DFT results

We ran DFT (LDA) on GeSiO4 [#20] (+0.5% biaxial strain in the (010) plane) and found that its volume is 13.3 Å³ per atom.
When a sheet of MoReS2Se2 (+1.6% biaxial strain in its plane) is calculated with PET-OMat-S (machine-learned potential), the energy relative to the unstrained cell is 4.893 meV/atom and the mean in-plane stress, positive in tension is 1.554 N/m.
When Ba2TiRuO6 [#123] (on the lattice of Sr2TiRuO6) is calculated with DFT (LDA), the density of states within about 0.2 eV of the Fermi level is 0.356 states/eV per atom.
When Ge3Si3N8 [#6] (-1% biaxial strain in the (001) plane) is calculated with DFT-PBE, the lattice constant a is 7.826 Å, the lattice constant b is 2.996 Å, the lattice constant c is 7.935 Å, the density is 4.232 g/cm³, the mean distance to the nearest neighbour is 1.773 Å and the shortest distance from Si to its first shell of neighbours is 1.741 Å.
We ran DFT-PBE on cobalt monohydride [#225] and found that its formation energy is 0.08 eV per atom.
When Hf4Zr2CN5 [#8] is calculated with DFT (r2SCAN), the formation energy is -1.89 eV per atom.
We ran HSE06@PBE on Au2BiAsO8 [#5] and found that its calculated band gap is 2.45 eV.
We ran DFT-PBE on IrRh [#123] and found that its density of states within about 0.2 eV of the Fermi level is 1.187 states/eV per atom and its mean Fermi velocity is 5.829 10⁵ m/s.